Computed values

compound  space group  case  functional  remark  volume [Å³ per atom]
triclinic Br2 Pd1 Te6  P-1  -  DFT (LDA)  -  28.2
tetragonal Li1 Na1 Ra1 Se4 Sn1  I-4  -0.8% biaxial strain in the (001) plane  PET-MAD-S 1.6 (machine-learned potential)  -  29.7
cubic Cd6 W1  Fm-3m  -  DFT (LDA)  -  20.0
TiVO3  Pm-3m  -  DFT (r2SCAN)  not the ground state; doubtful  10.5